## CaCo2In3 [Cmcm, no. 63]
r2SCAN results
electric field gradient Vzz at Ca: -3.67 ×10²¹ V/m²
EFG asymmetry (Ca): 0.23
magnitude of the Ca quadrupole coupling constant: 3.62 MHz
highest-frequency Ca NQR line: 0.771 MHz
electric field gradient Vzz at Co: 1.31 ×10²¹ V/m²
EFG asymmetry (Co): 0.40

## Tl2Ni(SeO4)2·6H2O [P21/c]
r2SCAN+U results
electric field gradient Vzz at Se: -1.57 ×10²¹ V/m²
EFG asymmetry (Se): 0.61

## AcCoRhO6 [P312, no. 149]
r2SCAN+U results
electric field gradient Vzz at Co: 0.186 ×10²¹ V/m²
EFG asymmetry (Co): 0.00
magnitude of the Co quadrupole coupling constant: 1.89 MHz
highest-frequency Co NQR line: 0.405 MHz
electric field gradient Vzz at Rh: 4.66 ×10²¹ V/m²
EFG asymmetry (Rh): 0.00

## Hg2Cr2O8·H2O [C2/c]
r2SCAN+rVV10 results
electric field gradient Vzz at Cr: -1.18 ×10²¹ V/m²
EFG asymmetry (Cr): 0.52
magnitude of the Cr quadrupole coupling constant: 4.26 MHz
highest-frequency Cr NQR line: 2.22 MHz
electric field gradient Vzz at H: 3.78 ×10²¹ V/m²
EFG asymmetry (H): 0.12